formula  space group  system  functional  remark  result
Zr2CuSb3(1 0 0) surface  P-4m2, tetragonal  terminated by a half layer of ZrSb2 over ZrCuSb  r²SCAN  -  electron work function 4.4 eV
1T-ZrS2  -  Ni replacing Zr (Ni_Zr), optimal growth conditions for forming the defect  r²SCAN+rVV10 with HSE06 band edges  further charges may be stable  formation energy with the Fermi level at midgap 1.87 eV